Within PBEsol on HSE06 geometries, a Rh dopant on a Zr site in monoclinic zirconium oxide (space group #14) (charge +2, spin 3/2, about C1 symmetry, nucleus: Zr with 7 O at 2.03 to 2.29 Å, 3.8 Å from the atom with the most spin) (remark: hardly checked against measurements for such a metal; a lower, rearranged state exists; the isotropic part is numerically unsure by about 3 MHz; the isotropic part lacks core polarization) is found to have an a_iso(⁹¹Zr) of 2.31 MHz.